Simulation summary

PBE gives Te incorporated on the Se sublattice in ZrSSe [Imma] (1 out of 8) a calculated occupied-unoccupied gap of 0.000 eV.
PBEsol predicts that a neutral Ga vacancy (site 2 of 4) in Ga₂AlAs₂Sb [P1] (24 atoms/cell) has a calculated occupied-unoccupied gap of 0.000 eV.